Computed values

Calculations on In3Al3PSb5 in P3m1 with LDA yield a density of 4.974 g/cm³, a mean distance to the nearest neighbour of 2.647 Å, a lattice constant a of 4.370 Å, a lattice constant c of 21.50 Å and a mean distance from the In site to its 4 nearest neighbours of 2.728 Å.
Calculations on SnO2 in Fddd with PBEsol yield a density of 3.671 g/cm³, a mean distance to the nearest neighbour of 1.923 Å, a lattice constant a of 5.644 Å, a lattice constant b of 11.30 Å, a lattice constant c of 17.11 Å and a mean distance from the Sn site to its 4 nearest neighbours of 1.928 Å. In experiments on SnO2 (cassiterite, tetragonal, P42/mnm), the density is 6.992 g/cm³ (X-ray).